Compound & System & Method & Remark & ΔG at 25 °C from the lower to the upper of the two points defining the ωB97M-V barrier [kJ mol⁻¹] \\
\hline
the aqueous cleavage of the Si-O bond of Si(OH)2F-OSi(OH)3 (a cluster model of SiO2) by acid hydrolysis with H3O⁺ & 3 further explicit waters, etchant at 1 mol/L, associative path & B3LYP-D4/C-PCM & this method missed its lab check; probably too high, as the hydronium must stay beside the bond & 69.6 \\
the aqueous cleavage of the Si-N bond of SiF3-NHSiH3 (a cluster model of silicon nitride) by F⁻ with NH4⁺ & 3 further explicit waters, etchant at 1 mol/L, its parts already together, associative path & B3LYP-D4/C-PCM & this method missed its lab check; ωB97M-V's Si-N barriers are far below those from measured etch rates & 38.7 \\